Calculated properties

formula	case	theory	remark	electron-impact total ionization cross section (TICS) at 50 eV [Å²]	electron-impact total ionization cross section (TICS) at 70 eV [Å²]	electron-impact total ionization cross section (TICS) at 100 eV [Å²]	electron-impact total ionization cross section (TICS) at 200 eV [Å²]	electron-impact total ionization cross section (TICS) at 500 eV [Å²]	electron-impact total ionization cross section (TICS) at 1000 eV [Å²]
gaseous Co(CO)(NO)(CNMe)	name: carbonyl(methyl isocyanide)(nitrosyl)cobalt	binary-encounter-Bethe (BEB) theory on Hartree-Fock orbitals with an ωB97M-V threshold	not checked against measurements; its ionization threshold is unsure; Hartree-Fock's electronic state may differ from DFT's; spin-contaminated	11.6	13.0	13.5	11.8	7.56	4.77
gaseous LuBr	name: lutetium monobromide	binary-encounter-Bethe (BEB) theory on Hartree-Fock orbitals with an ωB97M-V threshold	not checked against measurements; Hartree-Fock's electronic state may differ from DFT's	9.15	9.05	8.43	6.48	3.95	2.54
gaseous YCp3	name: tris(cyclopentadienyl)yttrium	binary-encounter-Bethe (BEB) theory on Hartree-Fock orbitals with an ωB97M-V threshold	not checked against measurements; Hartree-Fock's electronic state may differ from DFT's	34.9	36.7	35.5	28.0	16.3	9.89
gaseous CH2NHMe	name: methylaminomethyl radical	binary-encounter-Bethe (BEB) theory on Hartree-Fock orbitals with an ωB97M-V threshold	not checked against measurements	7.53	8.02	7.83	6.24	3.66	2.22
gaseous Mg(NEtMe)(OH)	name: (ethylmethylamido)(hydroxo)magnesium	binary-encounter-Bethe (BEB) theory on Hartree-Fock orbitals with an ωB97M-V threshold	not checked against measurements	14.1	15.0	14.6	11.6	6.84	4.15